cubic Sc4P3Se [Pm-3m]
functional: HSEsol
volume: 18.5 Å³/atom

triclinic Ga2ZnMg3P2N8 [P1]
functional: PET-OMAD-S+D3(BJ) (machine-learned potential)
volume: 10.7 Å³/atom